| Compound | Case | Method | Remark | Core-level Hf 4f7/2 binding-energy shift (relative to the substrate's own line) [eV] |
|---|---|---|---|---|
| amorphous HfO2 with 6.7 OH per nm² | surface Hf atom (bonded to 6 O, and to N of the adsorbate; 3.2 Å below the adsorbate-free surface's top heavy atom) beside intact adsorbed NMe3, coverage 0.84 per nm² | PBEsol ΔSCF on r²SCAN+rVV10 geometries | its lab check passed, but had no case like this; one small patch, and a learned potential made the glass; less sure for a transition metal in a compound | 0.22 |